Calculated properties

- BaSrTi2O6 (space group Fm-3m), +3% biaxial strain in the (001) plane: PET-OMat-S (machine-learned potential) volume 13.2 Å³ per atom
- orthorhombic Al2 Ga2 N1 P3 (space group Fmm2): PET-MAD-S 1.6 (machine-learned potential) volume 17.5 Å³ per atom